DFT results

formula, system, method, remark, ²⁹Si a_iso [MHz], anisotropic ²⁹Si hyperfine constant b (A∥ = a + 2b) [MHz]
diamond cubic Si, "Fe_i, charge 0, spin 1, about Td symmetry, nucleus: Si with 4 Si at 2.35 to 2.38 Å and 1 Fe at 2.74 Å, 2.74 Å from the atom with the most spin, mean of 6 alike", r2SCAN on HSE06 geometries, the isotropic part lacks core polarization, -4.11, 1.03